First-principles data

amorphous InGaZnO4 with a low mass density of 5.24 g cm⁻³, Zn atom (bonded to 3 O; to 4 O without the defect; 2.53 Å from the defect) at an O vacancy holding one H (charge -1; as H on metal; the missing O was bonded to 1 In and 2 Zn; nearest metals In at 1.7 Å, Zn at 1.8 Å, Zn at 1.9 Å, Zn at 2.5 Å and Zn at 3.2 Å) by HSE06 on r2SCAN geometries (remark: such values missed their lab check; a learned potential made the glass; metals trap two of the electrons, and in HSE06 such forms are almost never as stable as charge +1) → C_Q (e²qQ/h) of ⁶⁷Zn 51.0 MHz